Calculated properties

CH3C(C)CHC(C)CH3(ads) → CH3C(C)CHCCH3(ads) + C(ads) on Ru(0001) / optB88-vdW//rev-vdW-DF2 (remark: not checked against measurements) / reaction energy (each species adsorbed separately): 0.56 eV
fluorinated α-Al2O3(0001) with 15.3 F/nm², ligand transfer F* + CCl4 → Cl* + CFCl3, which hands Cl to a top Al atom (originally bonded to 3 O and 3 F), 1.37 nm² cell / RPBE//r2SCAN+rVV10 (remark: not checked against measurements; a surface atom is also pulled from its site) / reaction energy (from the separated reactants to the adsorbed products, before desorption): 2.01 eV
bare W(110) surface, reaction Hf(NMe2)4 → Hf(NMe2)3* + NMe2* (Hf(NMe2)4 = tetrakis(dimethylamido)hafnium) at a full inhibitor layer of pyridine (bound by pyridine → C5H4N* + ½ H2; 4.7 per nm²), 1.48 nm² cell / rev-vdW-DF2//r2SCAN+rVV10 (remark: not checked against measurements; the inhibitors move aside, over an unknown barrier) / reaction energy (from the separated reactants to the adsorbed products): 1.67 eV
hydrogenated amorphous silicon carbide (SiC:H) with 42% H (modelled as Si40C44H60), reaction Si-Si + HF → Si-F + H-Si of one molecule with one Si-Si bond, lowest found in a search over such bonds / rev-vdW-DF2 on r2SCAN+rVV10 geometries (remark: the same calculation in r2SCAN+rVV10 missed its lab check on reaction energies; the glass is a bond-switching model) / reaction energy (from the free gas and the empty glass, negative if favourable): -1.85 eV
the reaction SiClI3* → SiI3* + Cl* on Si-terminated TaSi2(10-12) / RPBE//rev-vdW-DF2 (remark: not checked against measurements) / reaction energy (each species adsorbed separately): -1.08 eV
the reaction Rh(CH2CHCHCH2)(Cp)* + O* → Rh(cyclo[CCHCHCHCH])(CH2CHCHCH2)* + OH* on Rh(111) / rev-vdW-DF2 (remark: this method puts whole depositions too far uphill) / reaction energy (each species adsorbed separately): -0.57 eV
hydrogen-passivated silicon (111) surface outside the reaction site, reaction SnH4(g) → SnH3* + H* (dissociative adsorption) at two neighbouring top atoms (bare Si and bare Si), 1.15 nm² cell / r2SCAN+rVV10 (remark: not checked against measurements) / reaction energy (from the separated reactants to the product): -2.81 eV
decomposition of adsorbed SiIN(C(CH3)(NCH3))(CH3) to adsorbed Me-amd and SiI on Si-terminated IrSi(011) (lattice parameters b < a < c), Me-amd: N,N'-dimethylacetamidinate / optB88-vdW//rev-vdW-DF2 (remark: not checked against measurements; an adsorbate has partly split) / reaction energy (each species adsorbed separately): 0.43 eV
the reaction NH* + O* → OH* + N* on Si-terminated hexagonal MoSi2(10-11) / RPBE//rev-vdW-DF2 (remark: not checked against measurements) / reaction energy (each species adsorbed separately): 0.90 eV
dissociation of adsorbed CNH2 into adsorbed CNH and H on the Al/Sc-terminated Al3Sc(111) surface / optB88-vdW//rev-vdW-DF2 (remark: not checked against measurements) / reaction energy (each species adsorbed separately): -0.15 eV
decomposition of the MoO adsorbate to Mo and O adatoms on molybdenum (111) / optB88-vdW//rev-vdW-DF2 (remark: this method puts whole depositions too far uphill) / reaction energy (each species adsorbed separately): 0.21 eV
dissociation of adsorbed AlH3Cl into adsorbed AlH3 and Cl on the Al/Co-terminated CoAl(110) surface / RPBE//rev-vdW-DF2 (remark: this method puts whole depositions too far uphill) / reaction energy (each species adsorbed separately): -0.02 eV